CsZnI₃(111) surface (Cmc2₁) by r²SCAN+rVV10 => γ_surf 0.2 J m-2
YbSn3 (Pm-3m), (221) surface by DFT (r2SCAN) => γ_surf 0.6 J m-2
pyrochlore La₂Hf₂O₇(331) surface (Fd3̄m) by r²SCAN+rVV10 (remark: may be polar) => γ_surf 1.6 J m-2
Th₂Rh₂Hg(211) surface (P4/mbm) by r²SCAN+rVV10 => γ_surf 1.4 J m-2
Na4Sn2Bi5 (P2/m), (10-1) surface by r²SCAN+rVV10 => γ_surf 0.4 J m-2
HfGe₂(0001) surface (P6₂22) by DFT (r2SCAN) => γ_surf 1.7 J m-2
L10 TiGa(211) surface by DFT (r2SCAN) => γ_surf 1.8 J m-2
Sr₂SbCl(0001) surface (R3̄m) by DFT (r2SCAN) (remark: may be polar) => γ_surf 0.6 J m-2
Nb₂CuSi₂(201̄) surface (C2/m) by r²SCAN+rVV10 => γ_surf 1.9 J m-2
Sr₂PtGa(015) surface (Amm2) by DFT (r2SCAN) => γ_surf 0.6 J m-2
InAlSeS₂(010) surface (Cmc2₁) by DFT (r2SCAN) => γ_surf 0.0 J m-2
BaMg₅Al₂(121) surface (Immm) by DFT (r2SCAN) => γ_surf 0.7 J m-2
Er₅Pt₂Tl₄(120) surface (Pbam) by DFT (r2SCAN) => γ_surf 1.1 J m-2
MgAl₂Si₂(101̄1) surface (P3̄m1) by DFT (r2SCAN) => γ_surf 0.7 J m-2
baddeleyite-type TaON(100) surface by r²SCAN+rVV10 => γ_surf 1.8 J m-2
NdZnBi2 (P4/nmm), (112) surface by r²SCAN+rVV10 => γ_surf 0.6 J m-2
Pd₄Cu₅Sb(122) surface (P1̄) by DFT (r2SCAN) => γ_surf 1.3 J m-2
Cu2HgSiSeS3 (Cm), (11-1) surface by DFT (r2SCAN) => γ_surf 0.4 J m-2
K₂LiVO₄(111) surface (C2/m) by DFT (r2SCAN) => γ_surf 0.4 J m-2
ordered Sn₀.₅Ge₀.₅O₂(010) surface (Cmmm) by r²SCAN+rVV10 => γ_surf 1.6 J m-2
MoAlSi(21̄1̄2) surface (P3₂12) by DFT (r2SCAN) => γ_surf 2.4 J m-2
SrAlSi(0001) surface (P6̄m2) by DFT (r2SCAN) => γ_surf 0.9 J m-2
InNb₃O₉(130) surface (P2₁/c) by r²SCAN+rVV10 => γ_surf 1.2 J m-2
ordered Ta₀.₆Nb₀.₄(001) surface (I4/mmm) by DFT (r2SCAN) => γ_surf 2.5 J m-2